orthorhombic FeP<sub>2</sub> (101) on an orthorhombic CaZrO<sub>3</sub> (010) substrate | r2SCAN+rVV10 with HSE06 band edges | barrier height for holes going from FeP<sub>2</sub> to CaZrO<sub>3</sub> 2.69 eV | barrier height for electrons going from CaZrO<sub>3</sub> to FeP<sub>2</sub> -1.33 eV
monolayer h-BN on Cu3Au(111) | r2SCAN+rVV10 | W<sub>ad</sub> (unrelaxed) 0.404 J/m2 | interlayer distance 3.341 Å | contact work function 5.043 eV | change in vacuum level upon adsorption of the 2D material -0.765 eV
β′-TaRu (101) deposited on tetragonal Sr<sub>2</sub>TiO<sub>4</sub> (001) | r2SCAN+rVV10 (remark: this method failed a lab check: work of separation) | W<sub>sep</sub> 1.79 J/m2
orthorhombic Zr<sub>3</sub>AlN (010) deposited on α-GaGeTe (0001) | r2SCAN+rVV10 (remark: this method failed a lab check: work of separation) | W<sub>sep</sub> 1.79 J/m2
orthorhombic SrRuO<sub>3</sub> (100)/perovskite YCrO<sub>3</sub> (001) | r2SCAN+rVV10 with HSE06 band edges (remark: this method failed a lab check: a barrier's change between two metals on one substrate) | n-type Schottky barrier height 2.79 eV | p-type Schottky barrier height 1.64 eV
L12 VIr<sub>3</sub> (100) deposited on rhombohedral MgCN<sub>2</sub> (01-12) | r2SCAN+rVV10 | minimum interfacial distance 2.12 Å | interface dipole barrier 1.73 eV
I4/mcm Fe2B(101) on P4/mmm BaNb7O9(001) | r2SCAN+rVV10 | W<sub>sep</sub> 1.68 J/m2 | minimum interfacial distance 1.95 Å | work function of Fe<sub>2</sub>B minus that of BaNb<sub>7</sub>O<sub>9</sub> 1.21 eV
NbSi<sub>3</sub>/Al<sub>2</sub>O<sub>3</sub> stack | r²SCAN (remark: a learned potential made the glass; this method failed a lab check: effective work function on HfO₂) | effective workfunction Φ<sub>eff</sub> 4.033 eV
Re-doped hcp-Co at 500 K | r²SCAN | free energy of grain boundary segregation -0.150 eV | grain boundary segregation energy for the lowest-energy site -0.188 eV | excess volume per solute atom 3.653 Å3
cubic CdSe (100) on a cubic CdS (100) substrate, coincidence cell 2 | r2SCAN+rVV10 | barrier height for holes going from CdSe to CdS 0.49 eV
Sc<sub>3</sub>FeC<sub>4</sub>/ZnO (0001) interface | r2SCAN with HSE06 band edges (remark: this method failed its lab check) | n-type Schottky barrier height 0.07 eV | p-type Schottky barrier height 2.43 eV
Fdd2 Au2O3(010) on Cmcm Ta3N5(001) | r2SCAN+rVV10 | W<sub>sep</sub> 3.29 J/m2 | minimum interfacial distance 2.06 Å | interface dipole barrier 1.13 eV